Simulation summary

We ran MACE-MPA-0 (machine-learned potential) on Co2IrTi3 (space group P4/mmm) (remark: doubtful: it relaxed to a cell whose proportions differ from the given one's by over 8%) and found that its lowest optical-branch frequency at the BZ center (negative for an imaginary mode) is 78.04 1/cm.

We ran SG4 on Cd3BeSeTe3 (space group Cm) and found that its direction-averaged hole mass m_h (harmonic mean) is 0.248 m_0.